## Al2Ga3InSb6 [Cm]
r2SCAN+SOC results
remark: doubtful: it includes the strain energy of another functional's geometry
energy of mixing from Ga2AlSb3 and In2AlSb3 in the Cm structure: 6.593 meV/atom